Sc₆HfIn₅ (No. 71) | r2SCAN meta-GGA | density of states at the Fermi level with spin-orbit coupling: 0.70 per eV per atom
Rh₂IrZn₅ (No. 139) | r2SCAN meta-GGA | density of states at the Fermi level with spin-orbit coupling: 0.30 per eV per atom | cohesive energy including spin-orbit coupling: 3.40 eV/atom
WMo4Al (C2/m) | r2SCAN meta-GGA | density of states at the Fermi level with spin-orbit coupling: 0.51 per eV per atom
Y4Pt2Zn (R-3m) | r2SCAN meta-GGA | density of states at the Fermi level with spin-orbit coupling: 0.51 per eV per atom | cohesive energy including spin-orbit coupling: 4.90 eV/atom
CsKReS₄ (No. 11) | r2SCAN+rVV10 | density of states at the Fermi level with spin-orbit coupling: 0.43 per eV per atom
Cu₂Au (No. 139) | r2SCAN meta-GGA | density of states at the Fermi level with spin-orbit coupling: 0.29 per eV per atom
WFe₂Ni₂ (No. 12) | r2SCAN meta-GGA | density of states at the Fermi level with spin-orbit coupling: 0.56 per eV per atom | cohesive energy including spin-orbit coupling: 5.10 eV/atom
Ca₅Au₂Sb (No. 140) | r2SCAN meta-GGA | density of states at the Fermi level with spin-orbit coupling: 0.54 per eV per atom
IrAgZn₂ (No. 225) | r2SCAN meta-GGA | density of states at the Fermi level with spin-orbit coupling: 0.34 per eV per atom
NiAuBi4 (C2/c) | r2SCAN+rVV10 | density of states at the Fermi level with spin-orbit coupling: 0.57 per eV per atom
La₂Pd₃Al₄Sn (No. 115) | r2SCAN meta-GGA | density of states at the Fermi level with spin-orbit coupling: 0.59 per eV per atom
Pd₉AuIn₂ (No. 123) | r2SCAN meta-GGA | density of states at the Fermi level with spin-orbit coupling: 0.72 per eV per atom
Ti₂TeS₂ (No. 11) | r2SCAN meta-GGA | density of states at the Fermi level with spin-orbit coupling: 0.08 per eV per atom
Y₂ZnSn (No. 11) | r2SCAN meta-GGA | density of states at the Fermi level with spin-orbit coupling: 0.67 per eV per atom
Zr₃TaAl₂C₂ (No. 156) | r2SCAN meta-GGA | density of states at the Fermi level with spin-orbit coupling: 0.36 per eV per atom | cohesive energy including spin-orbit coupling: 6.53 eV/atom
Pd₁₂AuB₄ (No. 204) | r2SCAN meta-GGA | density of states at the Fermi level with spin-orbit coupling: 0.39 per eV per atom
Ta₃MnRu₄ (No. 47) | r2SCAN meta-GGA | density of states at the Fermi level with spin-orbit coupling: 0.39 per eV per atom | cohesive energy including spin-orbit coupling: 6.70 eV/atom
KAgPb2 (Cmcm) | r2SCAN meta-GGA | density of states at the Fermi level with spin-orbit coupling: 0.25 per eV per atom
YPtSn₄ (No. 63) | r2SCAN meta-GGA | density of states at the Fermi level with spin-orbit coupling: 0.44 per eV per atom
AgCrIrO₆ (No. 163) | r2SCAN meta-GGA | density of states at the Fermi level with spin-orbit coupling: 0.49 per eV per atom
CaSc2Po4 (P2/m) | r2SCAN+rVV10 | density of states at the Fermi level with spin-orbit coupling: 0.09 per eV per atom
TiNb2Te2Se4 (Cm) | r2SCAN+rVV10 | density of states at the Fermi level with spin-orbit coupling: 0.38 per eV per atom
Pd2Ag6Au3 (P-1) | r2SCAN meta-GGA | density of states at the Fermi level with spin-orbit coupling: 0.29 per eV per atom
BaScBi₃ (No. 57) | r2SCAN+rVV10 | density of states at the Fermi level with spin-orbit coupling: 0.55 per eV per atom
Cs2U2Te5 (Cmce) | r2SCAN+rVV10 | density of states at the Fermi level with spin-orbit coupling: 0.40 per eV per atom
Hf4Ru2In5 (P2/m) | r2SCAN meta-GGA | density of states at the Fermi level with spin-orbit coupling: 0.52 per eV per atom
Y₂Pt₉Cu (No. 123) | r2SCAN meta-GGA | density of states at the Fermi level with spin-orbit coupling: 0.85 per eV per atom | cohesive energy including spin-orbit coupling: 5.55 eV/atom
ordered Hf₀.₅Ti₁.₅CAs (No. 156) | r2SCAN meta-GGA | density of states at the Fermi level with spin-orbit coupling: 0.67 per eV per atom
Ca₂Pt₂Ga (No. 15) | r2SCAN meta-GGA | density of states at the Fermi level with spin-orbit coupling: 0.27 per eV per atom
La₆GeSb₅ (No. 12) | r2SCAN+rVV10 | density of states at the Fermi level with spin-orbit coupling: 0.43 per eV per atom
KPu₂SnBr₈ (No. 10) | r2SCAN+rVV10 | density of states at the Fermi level with spin-orbit coupling: 0.75 per eV per atom
Hf₂Cr₄Zn₃C₃ (No. 15) | r2SCAN meta-GGA | density of states at the Fermi level with spin-orbit coupling: 0.40 per eV per atom | cohesive energy including spin-orbit coupling: 4.77 eV/atom